{"compound": "normal spinel MgAl2O4", "system": "B incorporated on the Al sublattice (BAl)", "method": "r2SCAN meta-GGA", "remark": "this charge state isn't settled", "nearest-neighbour distance d_NN of B (neighbour: O), charge -2 [Å]": 1.39, "B off-site displacement, q = -2 [Å]": 1.27}
{"compound": "Rh", "space_group": "No. 225", "system": "suspended (110)-oriented film, 0.4 nm in thickness,, number of atomic layers N = 3", "method": "r2SCAN meta-GGA", "remark": "not checked against measurements; magnetic here, unlike the bulk, perhaps spuriously", "energy per atom relative to the bulk crystal at 0 K [eV per atom]": 1.078, "excess energy normalized by the nominal surface area at 0 K [J/m^2]": 2.53}
{"compound": "amorphous In-Ga-Zn oxide (In:Ga:Zn = 3:1:2)", "system": "Ga atom (bonded to 4 O at 1.80 to 1.91 Å), defect-free, quenched sample 6", "method": "LAK on r²SCAN geometries", "remark": "such values missed their lab check; a learned potential made the glass", "nuclear quadrupole coupling constant C_Q of ⁷¹Ga [MHz]": 25.5}
{"compound": "Si", "system": "pair made of the H interstitial and substitutional Se (H(i)–Se(Si)), spin-polarized, total moment 0 μB at charge state +1 and 1 μB at charge state 0", "method": "r2SCAN meta-GGA", "remark": "depends on the cell's size; such values missed their lab check", "energy released on relaxing charge state +1 from the equilibrium geometry of charge state 0 to its own [eV]": 0.02, "mean number of phonons emitted (Huang–Rhys factor) on relaxing in charge state +1 from the charge 0 geometry": 0.95, "effective mode energy in charge state +1, one-dimensional +1/0 configuration coordinate [meV]": 25, "energy released on relaxing charge state 0 from the equilibrium geometry of charge state +1 to its own [eV]": 0.02, "mean number of phonons emitted (Huang–Rhys factor) on relaxing in charge state 0 from the charge +1 geometry": 0.87, "effective mode energy in charge state 0, one-dimensional +1/0 configuration coordinate [meV]": 23}
{"compound": "beta-Si3N4", "system": "Ti interstitial (Ti(i)), spin-polarized, total moment 2 μB at charge state +2 and 3 μB at charge state +1", "method": "HISS", "remark": "such values missed their lab check", "luminescence band width at 0 K for capture of an electron by the defect with charge +2 [eV]": 0.54, "photoluminescence linewidth at 0 K for recombination of a valence-band hole with the defect in charge state +1 [eV]": 0.56}
{"compound": "aqueous reaction H3PO4 + In(OH)2(OInF(OH)(H2O))(H2O) → P(O)(OH)2(OInF(OH)(H2O)) + In(OH)3(H2O)", "system": "in pure water, 1 M undissociated molecules, continuum solvation only", "method": "r²SCAN-D4/SMD//B3LYP-D4", "remark": "checked against only a few measurements", "Gibbs free energy of reaction at 25 °C [kJ mol⁻¹]": -1.2}
{"compound": "In-Ga-Zn oxide (amorphous, 2:1:2 metal atomic ratio)", "system": "Ga atom (neighbours O at 1.81, 1.81 and 1.89 Å; nearest metal Zn at 3.01 Å; 1.77 Å from the defect) with the most spin in its sphere at an O vacancy (charge +1; the missing O was bonded to 1 In, 1 Ga and 1 Zn; nearest metals Ga at 1.8 Å, Zn at 1.9 Å, In at 2.4 Å, Zn at 3.3 Å and Zn at 3.4 Å)", "method": "LAK on r²SCAN geometries", "remark": "not checked against measurements; a learned potential made the glass; the isotropic part lacks core polarization; this form is never the stable one in HSE06", "⁶⁹Ga Fermi-contact hyperfine constant [MHz]": 710, "⁶⁹Ga hyperfine tensor principal component with the smallest absolute value [MHz]": 655, "intermediate-magnitude principal value of the ⁶⁹Ga hyperfine tensor [MHz]": 659, "principal ⁶⁹Ga HFCC (largest in magnitude) [MHz]": 815}
{"compound": "Al2O3(10-10) surface", "space_group": "No. 167", "system": "corundum phase, O atom 0.38 Å beneath the top atom of a relaxed 1×1 slab (12.4 Å thick) with two O-terminated surfaces, cleaved between layers separated by 1.15 Å", "method": "r2SCAN meta-GGA", "remark": "may depend on the slab's thickness", "atomic displacement along the outward surface normal from the bulk-truncated position [Å]": -0.01, "lateral displacement relative to the bulk-terminated position [Å]": 0.09, "net Bader charge [e]": -1.64, "closest O-Al contact [Å]": 1.719}